Calculated properties

[PBEsol] Zn2PAt (I-42d), (110) surface, 4.2 Å film: ionization energy = 5.65 eV
[HSE06] hexagonal Sr2Au2PAs (P-6m2, No. 187), (11-20) facet, slab thickness = 8.8 Å: ionization energy = 3.93 eV
[r²SCAN] BiAlO3 (Pnma), (100) surface, 5.4 Å film: ionization energy = 5.38 eV
[SCAN+rVV10] monoclinic LuH2O2Cl (P2_1/m, No. 11), (010) facet, slab thickness = 3.5 Å: ionization energy = 6.95 eV
[r²SCAN] tetragonal In2SnSe (I-42d, No. 122), (110) facet, slab thickness = 4.5 Å: ionization energy = 4.99 eV
[HISS] Hf3ZrTiSe10, isolated sheet: ionization energy = 6.38 eV
[r²SCAN] ZnBi2F12, neutral Bi vacancy in a sheet, 30-atom cell: ionization energy = 10.01 eV
[HISS] monoclinic La2GaN3 (C2/c, No. 15), (001) facet, slab thickness = 11.9 Å: ionization energy = 4.73 eV
[r²SCAN] okayamalite (Ca2B2SiO7), (100) facet, slab thickness = 7.1 Å: ionization energy = 6.08 eV
[SG4] hexagonal Ba2Ag2AsSb (P-6m2, No. 187), (11-20) facet, slab thickness = 7.0 Å: ionization energy = 3.52 eV
[HSE12] Cu2HgGeSe2Te2 (Fmm2), (110) surface, 14.9 Å film: ionization energy = 5.03 eV
[HISS] rhombohedral Mg2Zn3SSe4 (R3m, No. 160), (11-20) facet, slab thickness = 6.0 Å: ionization energy = 6.77 eV
[r2SCAN+D3(BJ)] orthorhombic PtOF2 (Pca2_1, No. 29), isolated sheet, 2-layer-thick film: ionization energy = 9.30 eV
[HSE06+D3] BiInSb2Se6 (Cm), sheet, 2 layers (remark: doubtful): ionization energy = 5.59 eV
[HSE06] orthorhombic Pb3SeTe2 (Pmmn, No. 59), (100) facet, slab thickness = 8.9 Å: ionization energy = 4.99 eV
[optPBE-vdW] monoclinic zirconia (P2_1/c, No. 14), (110) facet, slab thickness = 7.3 Å: ionization energy = 6.31 eV
[r²SCAN] monoclinic Li3SbNi2O6 (C2/m, No. 12), (010) facet, slab thickness = 13.4 Å: ionization energy = 5.11 eV
[HSE06] tetragonal Sr2CuOsO6 (I4/m, No. 87), (100) facet, slab thickness = 5.3 Å: ionization energy = 5.42 eV
[r2SCAN+rVV10] monoclinic Ga3Al2As3Sb2 (Cm, No. 8), (010) facet, slab thickness = 4.1 Å: ionization energy = 5.39 eV
[optPBE-vdW] AsO2, sheet: ionization energy = 8.80 eV
[r2SCAN+D3(BJ)] monoclinic NbOBr2 (niobium oxide dibromide) (C2, No. 5), isolated sheet, 2-layer-thick film: ionization energy = 5.95 eV
[WC] monoclinic BeZnS2 (Cm, No. 8), (11-20) facet, slab thickness = 7.2 Å: ionization energy = 6.35 eV
[HSE06] hexagonal CsLuTe2 (P6_3/mmc, No. 194), (11-20) facet, slab thickness = 8.8 Å: ionization energy = 4.65 eV
[r²SCAN] InGeS3, isolated sheet: ionization energy = 6.60 eV
[PBEsol] Ba5Se4Te (Immm), (100) surface, 9.4 Å film: ionization energy = 3.99 eV
[PBEsol] cubic lithium sulfide, (110) facet, slab thickness = 16.0 Å: ionization energy = 5.39 eV
[HSEsol] monoclinic ScInS3 (P2_1/m, No. 11), isolated sheet, 2-layer-thick film: ionization energy = 7.11 eV
[PBEsol] orthorhombic MgCdSSe (Pmc2_1, No. 26), (010) facet, slab thickness = 14.4 Å: ionization energy = 6.13 eV
[PBEsol] ScCuO2, (11-20) thin film, approximately 10 Å thick: ionization energy = 4.31 eV
[r²SCAN] tetragonal BaSrCa2Sb2O (I4mm, No. 107), (100) facet, slab thickness = 9.6 Å: ionization energy = 2.57 eV
[r2SCAN+D3(BJ)] ScBr3 (R-3), sheet, 1 layer: ionization energy = 7.61 eV
[HISS] orthorhombic La2WN4 (Fddd, No. 70), (010) facet, slab thickness = 8.0 Å: ionization energy = 5.16 eV